DFT results

MgZn (C2/m); DFT-PBE; minimum nearest-neighbour distance 2.690 Å
InGa3AsPSb2 (Cm); DFT-PBEsol; minimum nearest-neighbour distance 2.394 Å